{"compound": "K4U3PuS8", "space_group": "#166", "method": "r2SCAN+rVV10", "average K Bader charge [e]": 0.80, "average U Bader charge [e]": 1.94, "average Pu Bader charge [e]": 1.71, "average S Bader charge [e]": -1.34}
{"compound": "Sr3Ag3In", "space_group": "#12", "method": "r²SCAN", "average Sr Bader charge [e]": 1.30, "average Ag Bader charge [e]": -1.16, "average In Bader charge [e]": -0.43}
{"compound": "YHf2P3", "space_group": "#71", "method": "r²SCAN", "average Y Bader charge [e]": 1.74, "average Hf Bader charge [e]": 1.85, "average P Bader charge [e]": -1.81}
{"compound": "Dy2MgSi2", "space_group": "#127", "method": "r²SCAN", "average Dy Bader charge [e]": 1.38, "average Mg Bader charge [e]": 1.04, "average Si Bader charge [e]": -1.90}
{"compound": "Ni9Ga2Sn", "space_group": "#123", "method": "r²SCAN", "average Ni Bader charge [e]": -0.17, "average Ga Bader charge [e]": 0.45, "average Sn Bader charge [e]": 0.59}
{"compound": "ScMnCu4Al2", "space_group": "#123", "method": "r²SCAN", "average Sc Bader charge [e]": 1.49, "average Mn Bader charge [e]": 0.63, "average Cu Bader charge [e]": -1.05, "average Al Bader charge [e]": 1.04}
{"compound": "V5Ga4", "space_group": "#139", "method": "r²SCAN", "average V Bader charge [e]": 0.47, "average Ga Bader charge [e]": -0.59}
{"compound": "Sc4MgNi5", "space_group": "P4/mmm", "method": "r²SCAN", "average Sc Bader charge [e]": 1.48, "average Mg Bader charge [e]": 1.55, "average Ni Bader charge [e]": -1.49}